DFT results

Ca4AsS2Cl (I4/mmm) by r²SCAN+D3(BJ) → directionally averaged hole effective mass (harmonic mean) 0.544 m_0
strontium lead hafnium oxide SrPbHf2O6 (Imm2) by LDA → directionally averaged hole effective mass (harmonic mean) 1.661 m_0
NaIBr6 (R-3) by r²SCAN-L (remark: doubtful) → directionally averaged hole effective mass (harmonic mean) 3.158 m_0
HfPdGe (F-43m) by PBEsol → directionally averaged hole effective mass (harmonic mean) 0.435 m_0, Hill-averaged shear modulus G_H 59.71 GPa, isotropic Young's modulus in the Voigt–Reuss–Hill (VRH) scheme 158.1 GPa, elastic stiffness constant C11 202.4 GPa, elastic stiffness constant C12 123.4 GPa
Ba2Mg2As2O (P6_3/mmc) by r2SCAN → directionally averaged hole effective mass (harmonic mean) 0.372 m_0
Sc4In2YN7 (R3m) by BEEF-vdW → directionally averaged hole effective mass (harmonic mean) 0.423 m_0
Ga7N3As4 (R3) by optB88-vdW → directionally averaged hole effective mass (harmonic mean) 0.781 m_0
barium titanium lead oxide BaTiPb2O6 (P4mm) by mBEEF → directionally averaged hole effective mass (harmonic mean) 1.709 m_0
Al5As2P3 (R3m) by PBEsol → directionally averaged hole effective mass (harmonic mean) 0.345 m_0
Al2BiSbO8 (Immm) by PBEsol → directionally averaged hole effective mass (harmonic mean) 1.281 m_0, Hill-averaged shear modulus G_H 105.3 GPa, isotropic Young's modulus in the Voigt–Reuss–Hill (VRH) scheme 268.1 GPa, Γ-point frequency of the computational cell's topmost phonon branch 740.9 cm^-1, alloy formation enthalpy from the Cmmm parent compounds AlBiO4 and AlSbO4 6.103 meV atom⁻¹, ν_H 0.273
LiCd2GaO4 (I-42m) by PBEsol → directionally averaged hole effective mass (harmonic mean) 0.595 m_0, Hill-averaged shear modulus G_H 25.64 GPa, isotropic Young's modulus in the Voigt–Reuss–Hill (VRH) scheme 70.16 GPa, elastic stiffness constant C11 102.3 GPa, elastic stiffness constant C12 72.47 GPa
HgCu2SiS2Se2 (Fmm2) by PBEsol (remark: doubtful: two programs disagree under PBEsol) → directionally averaged hole effective mass (harmonic mean) 0.401 m_0